With r²SCAN+rVV10, we obtain for Cs2BiGaBr6 (#225) a m*_DOS,e of 0.83 m0, an electron effective mass in the lightest direction of 0.27 m0, an electron effective mass in the heaviest direction of 0.27 m0, a splitting between the lowest and next conduction bands at the conduction band minimum of 0.00 eV, a hole density-of-states effective mass of 0.07 m0 and a hole effective mass in the lightest direction of 0.07 m0.
Calculations on ZnIn2S4 (#160) with derived from a calculation of effective masses (r²SCAN on HSE06+D3's structure, without spin-orbit coupling) yield a r2SCAN mean in-plane electron effective mass me* of 0.20 m0.
With r²SCAN+rVV10, we obtain for CdBr2·H2O (#62) a cell volume per atom of 19 Å3/atom.
With r²SCAN+rVV10, we obtain for Ca2SnCl6 (#162) a frequency of the lowest-lying optical mode of 26 cm^-1, a lowest IR-active phonon frequency of 26 cm^-1 and a width of the negative-permittivity region between 30 and 330 cm⁻¹ of 92 cm^-1.
With PBEsol, we obtain for CsKS (Pnma) a cell volume per atom of 34 Å3/atom.
With r²SCAN, we obtain for ordered Mg0.125Cd0.625Zn0.25 (#38) a cell volume per atom of 20 Å3/atom.
Calculations on P-AuBr with r²SCAN+D4 yield a ρ of 8.24 g/cc and an E_compound − E_competing phases of -4 meV/atom. As measured, AuBr (phase not stated) has a density of 7.9 g/cm³.
With r²SCAN+rVV10, we obtain for anti-PbCl2-type Cs2Se a cell volume per atom of 43 Å3/atom.
Calculations on SnICl (Pnma) with r²SCAN+rVV10 yield a ρ of 5.12 g/cc, an E_compound − E_competing phases of 21 meV/atom and a cohesive energy Ec of 2.94 eV per atom.
With derived from G0W0 from r²SCAN, we obtain for LuCdCCl (#164) (start: r²SCAN) a calculated absolute deviation of the G₀W₀ quasiparticle gap from 2.3 eV of 0.05 eV.
With r²SCAN, we obtain for YCoSn (#62) a ρ of 7.00 g/cc, an E_compound − E_competing phases of 66 meV/atom, a cohesive energy Ec of 4.54 eV per atom and an electronic DOS g(EF) of 0.53 per eV per atom.
Calculations on LaInSn2 (#123) with r²SCAN yield a ρ of 7.42 g/cc, an E_compound − E_competing phases of -10 meV/atom and an electronic DOS g(EF) of 0.46 per eV per atom.